First-principles data

According to HSE03, CaYRh2 (P4/mmm) has a calculated energy band gap of 0.00 eV.
According to PBEsol+DMFT, Al3 Fe1 Mn2 (P4/mmm) has a calculated energy band gap of 0.00 eV.
According to DFT-HSE06, Al1 F6 Ir1 (R-3) has an a of 4.991 Å, a c of 13.13 Å, a theoretical density of 5.859 g/cm^3, an average nearest-neighbour interatomic distance of 1.832 Å and a minimum distance between any two atoms of 1.807 Å.
At the SG4 level, a neutral cesium interstitial in As1 Bi1 Cd2 Cs2 (P4mm) (24-atom cell, μi = μi(pure element)) (remark: doubtful: it includes the strain energy of another functional's geometry) shows an E_f of 1.39 eV.
According to DFT-HSE06, the (11-20) surface plane of ilmenite-type zinc tin trioxide (10.6 Å thin film) has an average nearest-neighbour interatomic distance of 1.998 Å, a distance between the top and bottom atomic planes of the slab of 9.906 Å and a minimum distance between any two atoms of 1.944 Å.
At the WC level, ordered CsLiSe0.75S0.25 (Cm) shows a calculated energy band gap of 1.94 eV.
According to DFT-HSE06, the (1 1 1) surface plane of Cl6 Cs2 Th1 (Fm-3m) (18.5 Å thin film) has a calculated Eg (direct) of 6.651 eV.
According to DFT-PBEsol, Ag1 I4 Li2 Na1 (Aem2) has a compression modulus of 17 GPa.
At the DFT (LDA) level, the (1 0 0) surface plane of Nb1 Pt3 (Pmmn) (9.1 Å thin film) shows an electronic density of states near the Fermi level (within about 0.2 eV) of 0.647 states/eV per atom.
At the DFT-HSE06 level, Ge1 Si5 (P2/c) shows a calculated max. energy gap near EF of 1.075 eV and a calculated E_gap (HOMO-LUMO) of 1.075 eV.
At the DFT-PBEsol level, a substitutional phosphorus impurity at the antimony site in Au3 Sb2 (Ibam) (dopant: P, 25%) shows an electronic density of states near the Fermi level (within about 0.4 eV) of 0.416 states/eV per atom.
According to r2SCAN+SOC, the (001) surface of VPtB (Cmcm) (7.3 Å film) has an electronic density of states near the Fermi level (within about 0.2 eV) of 0.699 states/eV per atom.
At the DFT-HSE06 level, a substitutional bismuth impurity at the tin site in Al2 N4 Sn1 Zn1 (Pm) (1 of 4 replaced) (remark: doubtful) shows a calculated max. energy gap near EF of 0.787 eV.
According to DFT (LDA), Au1 Ga1 Sc1 (P31m) has an electronic density of states near the Fermi level (within about 0.4 eV) of 0.366 states/eV per atom.
According to DFT-HSE06, Au1 Ba1 Co1 P1 (P4/nmm) has a calculated energy band gap of 0.00 eV.
According to DFT-r2SCAN, the (010) surface of Pb4SSeTe2 (C2/m) (11.0 Å film) has a VBM depth below vacuum of 4.62 eV.
At the DFT-HSE06 level, a neutral tellurium interstitial in ordered ZnSe0.5Te0.5 (P3m1) (36-atom host supercell) shows a calculated max. energy gap near EF of 1.587 eV and a calculated E_gap (HOMO-LUMO) of 1.587 eV. Experimentally, undoped ZnSe0.5Te0.5 (alloy, F-43m) has a band gap of 2.12 eV.
At the DFT-r2SCAN level, a substitutional germanium impurity at the bismuth site in As1 Au2 Bi1 Cs4 (Amm2) (1 of 4 replaced) shows a substitution energy E_sub of 1.11 eV.
At the rev-vdW-DF2 level, a substitutional aluminum impurity at the palladium site in palladium ditelluride (PdTe2) (P-3m1) (1 of 9 replaced) shows an electronic density of states near the Fermi level (within about 0.4 eV) of 0.475 states/eV per atom.
At the DFT-r2SCAN level, neutral antisite aluminum on the germanium sublattice in Al3 Ca1 Ge1 (P1) (25-atom host supercell) shows an electronic density of states near the Fermi level (within about 0.4 eV) of 0.377 states/eV per atom.
According to r2SCAN+D4, a neutral Cl vacancy in CsRbHOCl (Cm) (30-atom cell) has a total magnetic moment per cell of 1 μB and a maximum local spin moment of 0.015 μB.
At the DFT-r2SCAN level, neutral antisite cadmium on the antimony sublattice in Cd1 I1 Sb1 Se2 (C2/m) (30-atom host supercell) shows a mean radial displacement of the defect's first coordination shell (positive outward) of 0.004 Å and a maximum host-atom displacement Δr_max of 0.295 Å.
At the DFT-HSE06 level, Cd5Se3Te2 (R3m) shows a mean atomic volume of 31.4 Å3/atom.
At the DFT-PBEsol level, a substitutional mercury impurity at the cadmium site (site 1 of 4) in Cd4 Mg3 Se2 Te5 (P1) (1 of 8 replaced) shows a substitution energy E_sub of 0.52 eV.
According to vdW-DF-cx, a neutral Hg-on-As antisite in Cs2K2HgAs2 (R-3m) (28-atom cell, from the pure elements) (remark: doubtful: it includes the strain energy of another functional's geometry) has an E_f of 2.55 eV.
According to B3PW91, ordered In0.625Al0.375Sb (Amm2) has a calculated max. energy gap near EF of 1.171 eV and a calculated E_gap (HOMO-LUMO) of 1.171 eV.
According to DFT-HSE06, the (1 0 0) surface plane of Ba1 Se4 Ti1 Zn1 (P4/nbm) (4.1 Å thin film) has a calculated energy band gap of 2.91 eV.
According to DFT-PBEsol, the (1 1 0) surface plane of Al1 Co1 Ir1 Mn1 (F-43m) (4.1 Å thin film) has a calculated energy band gap of 0.00 eV.
According to r2SCAN+D4, a neutral I-on-Zn antisite in ZnSbI (Cmcm) (30-atom cell, from the pure elements) has an E_f of 1.81 eV.
At the DFT-r2SCAN level, a substitutional zirconium impurity at the tantalum site (site 2 of 4) in C5 Ta4 V5 W1 (P3m1) (dopant: Zr, 25%) shows an a of 3.024 Å, a c of 23.63 Å, a ⟨d⟩ from the doped site to its 3 NNs of 2.263 Å and a relative variation of the volume per atom of 2.032 %.
At the DFT (LDA) level, a (001) film of Pt2Cu (about 11 Å thick, with Ni for the outermost Pt) shows an electronic density of states near the Fermi level (within about 0.2 eV) of 1.844 states/eV per atom, a DOS spin polarization near EF of -62.44 % and a maximum local spin moment of 0.642 μB.
At the DFT-PBEsol level, Au substituting for Pd in MoSi2-type Ti2Pd (I4/mmm) (1 in 9) shows an electronic density of states near the Fermi level (within about 0.4 eV) of 0.792 states/eV per atom.